monoclinic thallium calcium plutonium chloride TlCa2PuCl8 (P2/m) was studied in r2SCAN+U, where its spin splitting between the valence band edges equals 0.33 eV and its absolute difference between majority- and minority-spin CBM energies equals 1.66 eV. orthorhombic calcium tantalum oxide Ca3Ta2O8 (Cmce) was studied in r2SCAN, where its cohesive energy per atom with spin-orbit coupling (SOC) equals 6.62 eV/atom. Within r2SCAN, Nb3Pt4Ga2 (C2/m) is found to have a minimum platinum–gallium bond distance d_min of 2.53 Å and a minimum Nb–Nb interatomic distance of 2.68 Å. Tb2Co2Al (Immm) was studied in r2SCAN, where its V/N equals 18.8 Å³ per atom.